r²SCAN run on Cu12As4S13 tennantite finished: calculated density = 4.70 g/cc [experimental value: density = 4.642 g/cm³ (tetrahedrite, 298 K, X-ray diffraction)]
r²SCAN run on Ti3FeIr2 (P4/mmm) finished: theoretical electronic band gap = 0.00 eV
r2SCAN + SOC run on trigonal WO3N2H4 (P3_221, no. 154) finished: VB spin splitting = 11 meV, VB spin-splitting coefficient α = 0.09 eV Å, spin-splitting energy ΔE (CB) = 240 meV
r²SCAN run on tetragonal TaNi4Al5 (P4/mmm, no. 123) finished: partial DOS of Ta 5d states at EF per eV and Ta atom = 0.56, partial DOS of Ni 3d states at EF per eV and Ni atom = 0.41, partial DOS of Al 3p states at EF per eV and Al atom = 0.19